When Pt4Pd5Ge4 (space group I4/m) is calculated with PET-OMat-S (machine-learned potential), the G_Hill is 17.77 GPa, the aggregate Young's modulus Y (VRH) is 51.25 GPa, the elastic stiffness constant C11 is 146.4 GPa, the elastic stiffness constant C12 is 140.3 GPa, the elastic stiffness constant C13 is 139.6 GPa and the elastic stiffness constant C33 is 216.9 GPa.
We ran r2SCAN on a Cu-on-Ir substitution (Cu_{Ir}) in Mo2Ir3Rh3 (space group P-6m2) (substitution level 1/9) and found that its electronic density of states near the Fermi level (within about 0.4 eV) is 0.732 states/eV per atom.
We ran r2SCAN on the (010) face of Y5ZrN6 (space group C2/m) (d_slab = 5.1 Å) and found that its surface formation energy is 2.50 J/m2.
When Mg3PdAu (space group Cmcm) is calculated with HSE06, the electronic density of states near the Fermi level (within about 0.2 eV) is 0.248 states/eV per atom.
When trigonal Na3InCl6 is calculated with HSE12s, the computed smallest direct gap is 5.567 eV.
We ran PBEsol on Hf3RhCo2 (space group Cmmm) and found that its volume is 15.6 Å3/atom.
When Sr4RhAu (space group P4/mmm) is calculated with LAK (remark: doubtful: it includes the strain energy of another functional's geometry), the enthalpy of formation is -0.40 eV atom⁻¹.
When a P-on-S substitution (P_{S}) (next to 2 Ca and 4 Ge) in Ca3GeS4 (space group Pmm2) (substitution level 1/16) is calculated with LDA (remark: doubtful: it includes the strain energy of another functional's geometry), the substitution energy is 1.92 eV.
When a Hf-on-Eu substitution (Hf_{Eu}) in fergusonite-type europium orthoniobate (substitution level 1/4) is calculated with PBEsol, the lattice parameter a is 7.584 angstrom, the lattice constant b is 10.95 angstrom, the lattice constant c is 5.297 angstrom, the ⟨d⟩ from the doped site to its 8 NNs is 2.211 angstrom and the relative change in volume per atom is -2.225 %.
When a neutral Ca antisite on the Au site (Ca_{Au}) (5-fold site) in Ca2Au3InGa4 (space group P-4m2) (30-atom supercell, referenced to the pure elements) is calculated with PBEsol, the E_f is 2.04 eV.
We ran PET-OMat-S (machine-learned potential) on HfPdSi (space group P-62m) and found that its enthalpy of formation is -0.89 eV atom⁻¹.
When a sheet of Mo4S5Se2Te (space group Pm) (2 layers) is calculated with rVV10, the directionally averaged hole effective mass (harmonic mean) is 1.427 m_0.
When a sheet of BSe (space group Fmm2) (2 layers) is calculated with r²SCAN+D3(BJ) (remark: doubtful: the cell may not be fully relaxed), the IP is 5.56 eV.
We ran HISS on a neutral Rb antisite on the Cs site (Rb_{Cs}) in CsRbMg2Bi2 (space group P4mm) (cell size N_atoms = 48) and found that its computed largest energy gap near the Fermi level is 1.133 eV and its computed energy gap between occupied and unoccupied states is 1.133 eV.
When Te2As2Se (space group R-3m) is calculated with mTASK (remark: doubtful), the directionally averaged hole effective mass (harmonic mean) is 0.248 m_0.
We ran TASK on the (11-20) face of PtPd3 (space group P-6m2) (d_slab = 5.5 Å) and found that its work function Φ is 4.75 eV.